First-principles data

At the DFT-r2SCAN level, the (010) surface of CaHf15C8N8 (Pm) (remark: on the CaHf3CN3 side of (010), C next to Hf, H to C) shows an energy of CH4's fragments side by side in r2SCAN of 0.10 eV.
At the DFT-r2SCAN level, the (101) surface of PdSe (P42/mmc) (remark: on (101), nearest to Pd) shows an energy of CH4's fragments side by side in r2SCAN of 0.62 eV.
According to DFT-r2SCAN, the TaHfC2(10-14) surface (R-3m) (remark: on (10−14), nearest to C and Hf) has an energy of CH4's fragments side by side in r2SCAN of 0.78 eV.
At the DFT-r2SCAN level, the NiNdGe(101) surface (Pnma) (remark: on (101), nearest to Nd and Ni) shows an energy of CH4's fragments side by side in r2SCAN of 0.14 eV.
At the DFT-r2SCAN level, the Sc2Th2Y5(001) surface (Cmcm) (remark: on (001), C next to Sc and Y, H to Sc, Th and Y) shows an energy of CH4's fragments side by side in r2SCAN of -1.24 eV.
According to DFT-r2SCAN, the (101) surface of YbNiSn (Pnma) (remark: on (101), nearest to Ni) has an energy of CH4's fragments side by side in r2SCAN of -0.12 eV.
According to DFT-r2SCAN, the NiPrGe2(131) surface (Cmcm) (remark: on (131), nearest to Ni) has an energy of CH4's fragments side by side in r2SCAN of 0.48 eV.
At the DFT-r2SCAN level, the Ru3Sc5(0001) surface (P63/mcm) (remark: on (0001), next to Ru and Sc) shows an energy of CH4's fragments side by side in r2SCAN of -0.81 eV.
At the DFT-r2SCAN level, the (0001) surface of AlRhO3 (R-3) (remark: on (0001), C next to Al, H to O) shows an energy of CH4's fragments side by side in r2SCAN of -0.04 eV.
According to DFT-r2SCAN, the CdSiN2(100) surface (Pna21) (remark: on (100), C next to Cd, H to N) has an energy of CH4's fragments side by side in r2SCAN of -0.98 eV.
According to DFT-r2SCAN, the (010) surface of Y2NiN (Cmcm) (remark: on the Y side of (010), nearest to Ni and Y) has an energy of CH4's fragments side by side in r2SCAN of -0.55 eV.
According to DFT-r2SCAN, the (112) surface of Nb2HgZn5 (P4/mmm) (remark: on (112), C next to Nb, H to Nb and Zn) has an energy of CH4's fragments side by side in r2SCAN of -0.34 eV.
According to DFT-r2SCAN, the Ga2RhNiLa(112) surface (P4/nmm) (remark: on (112), next to La and Rh) has an energy of CH4's fragments side by side in r2SCAN of 0.07 eV.
At the DFT-r2SCAN level, the Li8GeO6(10-10) surface (P63cm) (remark: on (10−10), C next to Li, H to O) shows an energy of CH4's fragments side by side in r2SCAN of 0.51 eV.
According to DFT-r2SCAN, the TiSi39C40(010) surface (Pm) (remark: on the TiSi3C4 side of (010), C next to Ti, H to C) has an energy of CH4's fragments side by side in r2SCAN of -0.65 eV.
At the DFT-r2SCAN level, the Sr5N3(010) surface (Cmcm) (remark: on (010), C next to Sr, H to N) shows an energy of CH4's fragments side by side in r2SCAN of -1.24 eV.